1. α-cristobalite SiO2(101) with 4.9 single silanols per nm², band of the Si-O stretch of O bonded to Hf and Si (mixed with the Hf-O stretch of O bonded to Hf and Si; one mode per cell) at the reacting site after the step O-HfI3* + H2S → O-HfI2(SH)* + HI (earlier: HfI4 binds at O-H and loses I as HI), 1.6 nm² cell: DFT (PBEsol) (remark: not checked against measurements; the product may have lower forms) integrated IR absorption intensity per cell, polarised along the surface normal 170 km/mol